First-principles data

[Meep, on r²SCAN+D4] NbZnSi [#63]: wire-grid polarizer extinction ratio at 365 nm = 40.0 dB, wire-grid transmittance T at λ = 365 nm = 63 %
[Meep, on r²SCAN with the gap of HSE06] Rh3Ir5Sb8Se6S2 [#1]: wire-grid polarizer extinction ratio at 365 nm = 55.8 dB, wire-grid transmittance T at λ = 365 nm = 58 %
[Meep, on r²SCAN with the gap of HSE06] Li5AgSb2 [#115], gap: HSE06, wavelength: 365, period: 100, width: 30, height: 150: wire-grid polarizer extinction ratio at 365 nm = 47.7 dB, wire-grid transmittance T at λ = 365 nm = 51 %
[Meep, on r²SCAN with the gap of HSE06] 3R-CuRhO2, gap: HSE06, wavelength: 365, period: 100, width: 30, height: 150: wire-grid polarizer extinction ratio at 365 nm = 15.4 dB, wire-grid transmittance T at λ = 365 nm = 74 %
[Meep, on r²SCAN with the gap of HSE06] Ga2BiSb2 [#36]: wire-grid polarizer extinction ratio at 365 nm = 43.8 dB, wire-grid transmittance T at λ = 365 nm = 61 %
[Meep, on r²SCAN] Zr6ReOs2 [#139], gap: HSE06, wavelength: 365, period: 100, width: 30, height: 150: wire-grid polarizer extinction ratio at 365 nm = 39.3 dB, wire-grid transmittance T at λ = 365 nm = 65 %
[Meep, on r²SCAN] Nb8V2Re4O7 [#123]: wire-grid polarizer extinction ratio at 365 nm = 34.1 dB, wire-grid transmittance T at λ = 365 nm = 64 %
[Meep, on r²SCAN with the gap of HSE06] TmNb3O6 [#182]: wire-grid polarizer extinction ratio at 365 nm = 16.3 dB, wire-grid transmittance T at λ = 365 nm = 74 %